First-principles data

Compound & Symmetry & System & Functional & Remark & Result \\
\hline
slab model of the orthorhombic Pca21 Hf$_{0.5}$Zr$_{0.5}$O$_2$ (010) surface (free-standing, 8 cation layers) & - & P ∥ c, alternating Hf/Zr planes, unpassivated & r2SCAN+rVV10 & the same calculation in HSE06 missed its lab check; the k-mesh can miss a band edge & ionization energy from the bulk VBM averaged over both surfaces 7.68 eV \\
bare Mo(110) & - & surface Mo atom (bonded to 10 Mo, and to C and Mo of the adsorbate; level with the adsorbate-free surface's top heavy atom) beside the adsorbed product of the step Mo(CO)6 → Mo(CO)5* + CO*, coverage 0.89 per nm² & r2SCAN+rVV10 & the product may have lower forms & shortest Mo–Mo bond length 2.61 Å; max. Mo-Mo bond distance 3.41 Å; molybdenum–carbon bond distance to the adsorbate 2.25 Å; length of the Mo–Mo bond to the adsorbate 2.73 Å \\
InGaZnO$_4$ (amorphous) & - & O atom (bonded to 1 In, 1 Ga and 1 Zn; 3.63 Å from the defect) at interstitial H (charge -1; as a hydroxyl; nearest metals Zn at 2.5 Å, Ga at 2.6 Å, Ga at 2.6 Å, Zn at 2.7 Å and In at 3.0 Å) & DFT (r2SCAN) & such values missed their lab check; a learned potential made the glass; it may ionize in a larger cell; metals trap two of the electrons, and in HSE06 such forms are almost never as stable as charge +1; includes a lasting rearrangement of the glass & NQCC C_Q for ¹⁷O 5.54 MHz; EFG asymmetry parameter η 0.78 \\
Ru(0001), with a quarter layer of O in hcp hollows (2×2) & - & N atom (bonded to H, C and N) of intact adsorbed benzotriazole, coverage 0.99 per nm² & r2SCAN ΔSCF on r2SCAN+rVV10 geometries & not checked against measurements & core-level N 1s binding-energy shift (relative to N bonded to H, C and N in gaseous benzotriazole, after adding the adsorbate-free surface's work function) -1.20 eV; initial-state part of the N 1s shift (relative to N bonded to H, C and N in gaseous benzotriazole, after adding the adsorbate-free surface's work function) 1.63 eV; final-state (screening) part of the N 1s shift (relative to N bonded to H, C and N in gaseous benzotriazole, after adding the adsorbate-free surface's work function) -2.83 eV \\
rearranged configuration of the OH-covered amorphous SiO$_2$ surface after exchange of 0.7 OH groups per nm² for F & - & surface area of 1.45 nm² per cell & r2SCAN+rVV10 & one patch of a glass that a learned potential made & VBM of the upper half of the slab vs. vacuum -8.14 eV; vacuum-referenced CBM projected on the upper half of the slab -1.75 eV \\
tetragonal Pt$_2$Si & I4/mmm & substitutional chlorine on the silicon site & r2SCAN + defect scattering theory & not checked against measurements & direction-averaged residual resistivity per atomic percent in the dilute limit 24.2 μΩ cm per at.%; residual resistivity increase per at.% of defects along [100], dilute limit 30.4 μΩ cm per at.%; Δρ$_0$,c per at.% in the dilute limit 12.0 μΩ cm per at.% \\
the gas-phase dissociative electron attachment e⁻ + SiH2(NCO) → SiH2 + NCO⁻ & - & - & B2GP-PLYP-D3(BJ)//ωB97X-D3(BJ) & not checked against measurements & thermochemical threshold E$_{th}$(0 K) 0.59 eV \\
one Zn atom on free-standing monolayer 1H-WS2 with O in place of one S of the upper face & - & where it lands from below & r2SCAN+rVV10 & this method missed its lab check & z coordinate relative to the sheet's mid-plane -4.46 Å \\
the reactant complex of the gas-phase ligand exchange SiCl(CH3)3 + BH3 → SiH(CH3)3 + BH2Cl & - & singlet & r2SCAN-D4//ωB97X-D3(BJ) & not checked against measurements & H − H(separated reactants) at 298 K -30.9 kJ mol⁻¹ \\
Sr-doped polar orthorhombic HfO$_2$ (Pca2₁) with Sr on 6.25% of cation sites and charge-compensating vacancies on 3.12% of O sites & - & (111) film, -2% biaxial strain, Hf$_{30}$Sr$_2$O$_{62}$ SQS cell, single domain, axis 1 = long axis, axis 3 ∥ P (fluorite reference) & DFT-PBEsol & not checked against measurements & e33 -1.55 C m⁻²; e31 -0.70 C m⁻²; e32 -1.64 C m⁻²; e15 -0.08 C m⁻²; e24 0.61 C m⁻² \\
gaseous GeMeI⁻ & - & doublet, anion of: iodo(methyl)germanium & ωB97X-D3(BJ) & - & Hirshfeld charge q(Ge) -0.28 e; q$_{Hirshfeld}$(CH₃) -0.28 e; Hirshfeld charge q(I) -0.44 e; Hirshfeld N$_α$ − N$_β$ for the Ge atom 0.84; Hirshfeld-partitioned spin population of the methyl fragment 0.09; Hirshfeld N$_α$ − N$_β$ for the I atom 0.07 \\
beta-Ga$_2$O$_3$ & C2/m & substitutional nitrogen on the oxygen site, charge 0, spin 1/2, on the O site with 3 Ga at a mean 1.87 Å, about Cs symmetry, nucleus: N with 3 Ga at 1.88 to 1.96 Å, part of the defect and with the most spin & r2SCAN on HSE06 geometries & - & ¹⁴N NQCC 4.05 MHz; local spin population from Voronoi analysis 0.869 electrons \\
gaseous VOF2⁻ & - & triplet, anion of: difluorooxovanadium & B2GP-PLYP-D3(BJ)//ωB97X-D3(BJ) & the singlet is spin-contaminated, so the true gap may differ much & singlet–triplet electronic energy gap (E$_S$ − E$_T$) 0.33 eV \\
tetragonal W$_2$N & I4$_1$/amd & H randomly substituted for N, concentration 36% on the nitrogen sublattice, 12.0 per 100 sites overall & r2SCAN on PBEsol geometries & - & approximate W share of the projected DOS at the Fermi level 97 %; approximate N share of the projected DOS at the Fermi level 3 %; approximate H share of the projected DOS at the Fermi level 0.0 % \\
gaseous MoBr(CO)3⁺ & - & triplet, cation of: bromotricarbonylmolybdenum & ωB97X-D3(BJ) & - & min. Hirshfeld spin on one CO ligand 0.11; max. Hirshfeld spin population per carbonyl ligand 0.20 \\
cubic RuSi & Pm$\bar{3}$m & unsupported Ø 0.93 nm nanowire with [100] axial orientation, made, 16-atom Ru$_8$Si$_8$ repeat unit & DFT (r2SCAN) & magnetic here, unlike the bulk, perhaps spuriously; functionals differ widely on its moments; its moments gain little, and may vanish with more k-points & largest atomic moment, m$_{max}$ 0.13 μ_B; algebraically smallest magnetic moment on any atom (largest moment defined as positive) 0.00 μ_B; summed site magnetic moments Σm_i per 16-atom cell 0.66 μ_B \\
monoclinic HfO$_2$($\bar{1}$11) hydroxylated to 2.3 bridged and 2.3 terminal OH groups/nm² & - & C atom (bonded to 3 H and C; one of 3 alike) of intact adsorbed tBuCOOH, adsorption density 0.76 nm⁻² & PBEsol ΔSCF on r2SCAN+rVV10 geometries & not checked against measurements; at best metastable, as a reacted form is lower & core-level C 1s binding-energy shift (relative to C bonded to 3 H and C in gaseous tBuCOOH) -0.82 eV \\
clean (111) surface of platinum & - & reaction [C4H9S]* + Hf(NMe2)4 → NMe2* + [C4H9S]Hf(NMe2)3 (Hf(NMe2)4 = tetrakis(dimethylamido)hafnium) at a full inhibitor layer of butanethiol (bound by BuSH → C4H9S* + ½ H2; 5.4 per nm²), less one molecule per cell,, surface cell area 1.67 nm², p = 10 Pa & transition-state theory on optB88-vdW//r2SCAN+rVV10 & not checked against measurements; a surface atom is drawn up, over an unknown barrier; from a constrained structure, not a true saddle; with estimated vibrations & log10 of the surface reaction rate constant relative to the adsorbed state, k in s⁻¹, T = 250 °C -18.5 \\
amorphous oxide with a metal composition of In:Ga:Zn = 2:1:1 & - & O atom (bonded to 2 In and 1 Ga at 1.86 to 2.40 Å), undefected host, quenched structure no. 4 & LAK on r2SCAN geometries & such values missed their lab check; a learned potential made the glass & NQCC C_Q for ¹⁷O 5.08 MHz \\
germanium-doped Pca2_1 ZrO$_2$ (6.25% of cation sites) with the dopants filling neighbouring cation planes perpendicular to the polar c axis successively & - & unstressed, Zr$_{30}$Ge$_2$O$_{64}$ simulation cell, uniform polarization switching through a tetragonal intermediate structure & DFT (LDA) & the same calculation in r2SCAN+rVV10 missed its lab check; real films switch at far lower fields & intrinsic coercive field from max. dE/dP along the path, forward switching 11.1 MV/cm; intrinsic coercive field for backward switching, from the steepest slope of the energy path 11.1 MV/cm \\
RuAl(110), terrace coverage 6.0 Cl/nm² & - & etch step *AlCl + *Cl → AlCl2(g) (the Al is an adatom, and takes Cl from the terrace), surface area of 1.00 nm² per cell & rev-vdW-DF2//r2SCAN+rVV10 & not checked against measurements; its electronic state is in doubt; r2SCAN+rVV10's magnetism here may be an artefact; the open-shell product is less sure & overall activation barrier including product desorption (maximum energy increase from any state to a subsequent one) 3.61 eV \\
SiHMe3 adsorbed on bare Si0.5Ge0.5(100), with buckled dimers (p(2×2)) & - & associative (non-dissociative) adsorption at 0.82 nm⁻² & r2SCAN+rVV10 & one random arrangement of the alloy & surface deformation energy 0.11 eV; ΔE$_{def}$ of the adsorbate 0.17 eV; interaction energy between the distorted adsorbate and distorted surface -1.16 eV; ΔE$_c$,nl on adsorption (nonlocal dispersion term) -0.30 eV \\
Ge(110) surface with all other surface sites capped by H & - & reaction Ge2H6(g) → GeH3* + GeH3* (dissociative adsorption) at two bonded surface atoms (bare Ge and bare Ge), A = 1.36 nm² per surface cell & r2SCAN+rVV10 & - & Ge-Ge distance at the transition state (a bond that the reaction forms, shorter of two) 2.70 Å; Ge-Ge distance at the transition state (a bond that the reaction forms, longer of two) 2.73 Å; d(Ge–Ge) at the TS (bond cleaved) 2.65 Å; lower bound on the imaginary mode frequency at the first-order saddle point 148 cm⁻¹ \\
N/Ti-terminated TiN(100) with additional N adatoms on top & - & in-plane cell area 1.07 nm² & r2SCAN+rVV10//rev-vdW-DF2 & not checked against measurements & E$_{form}$ per adsorbate (mean, 0.9 nm⁻², N$_2$(g) reference) 0.94 eV \\
hydrogen at an interstitial site near the junction of monoclinic-phase HfO$_2$(001) and amorphous SiO$_2$ & - & amorphous SiO$_2$ layer, 4.4 Å away from interface 2, bonded to 1 oxygen when the charge is +1 and to 1 silicon when it is -1 & HISS & one site in one model; shallow levels aren't counted; its depth differs with its charge & stable charge state (E$_F$ at VBM of monoclinic HfO$_2$) 1 e; stable charge state for a Fermi level at the conduction band bottom of monoclinic HfO$_2$ -1 e \\
gas-phase reaction Bi(OtBu)3 + NH3 → Bi(NH2)(OtBu)2 + tBuOH & - & - & transition-state theory on ωB97M(2)//PBE0-D3(BJ) & not checked against measurements; the barrier from the reactants' complex may be much higher & log10 k$_{eff}$ (s⁻¹) per molecule at 100 Pa co-reactant pressure and 200 °C -6.3; log10 k$_{eff}$ (s⁻¹) per molecule at 100 Pa co-reactant pressure and 300 °C -4.9; log10 k$_{eff}$ (s⁻¹) per molecule at 100 Pa co-reactant pressure and 400 °C -3.9 \\
Ta & Im-3m & free-standing 1.09 nm diameter [110] nanowire, 24 atoms per repeat, 300 K, current along the wire & PBEsol + non-self-consistent spin-orbit coupling on rescaled r2SCAN geometries & not checked against measurements; functionals differ widely on its moments & ballistic electrical conductance for a chemical potential shift of -0.2 eV 6.98 G₀; ballistic electrical conductance for a chemical potential shift of -0.1 eV 9.01 G₀; ballistic electrical conductance for a chemical potential shift of +0.1 eV 8.63 G₀; ballistic electrical conductance for a chemical potential shift of +0.2 eV 6.95 G₀ \\
Cl-adsorbed Al(100) (θ = 12.6 Cl/nm², initially adsorbate-free surface) & - & surface area of 1.27 nm² per cell & r2SCAN+rVV10 & a rebuilt layer, which a real surface needn't reach; this method missed its lab check on level shifts & work function 5.68 eV; ΔWF vs. unmodified surface 1.26 eV \\
amorphous Si3N4 with 4.3 NH2 and 4.3 NH per nm² & - & reaction RuO4 → RuO4* (in which the surface's Si-N bond parts) at a full inhibitor layer of pivalic acid (bound by tBuCOOH + NH2* → C5H9O2* + NH3; 3.4 per nm²), 1.16 nm² cell & optB88-vdW//r2SCAN+rVV10 & not checked against measurements; a structure isn't fully relaxed; from a constrained structure, not a true saddle; its edge-sharing tetrahedra may be unusually reactive; its electronic state is in doubt; one patch of a glass that a learned potential made; other bonds change too; the slab has a lower form & ΔE‡ (from the adsorbed state) 4.20 eV \\
AlF adsorbed on IrAl(110) exposing both Al and Ir atoms & - & - & rev-vdW-DF2 & - & shortest Al-Ir distance (adsorbate Al, surface Ir) 2.45 Å; shortest aluminum-aluminum bond from adsorbate to surface 2.89 Å; Al–F bond distance in the adsorbate 1.66 Å \\
AlN(10-10), with one NH2 on each top Al and one H on each top N, after adsorbing 2.2 HCl per nm² & - & surface area of 0.93 nm² per cell & r2SCAN+rVV10 & - & mean Bader charge (added Cl held by hydrogen bonds alone) -0.77 e \\
cubic GaAs & F$\bar{4}$3m & copper interstitial at an intrinsic-type stacking fault with (111) fault plane, charge state +1 & HSE06 on r2SCAN geometries (VASP) & not checked against measurements; uncertain by about 0.005 eV from the potential step across the fault & minimum segregation energy over sites in the planar fault, for the side of the polar fault on which the defect has the lower energy, negative if bound to the fault 0.007 eV \\